Calculated properties

compound & space group & functional & remark & result \\
\hline
hexagonal Pd2Ge & P-62m & r2SCAN & - & bulk modulus 168 GPa \\
YHf & P4/nmm & r2SCAN+D4 & - & formation energy 0.15 eV/atom \\
NH4CuSO3 & R-3 & r2SCAN+U & - & bulk modulus 43 GPa \\
BeAlRhSe4(103) surface & Imma & r2SCAN & may be polar & surface energy 0.70 J/m2 \\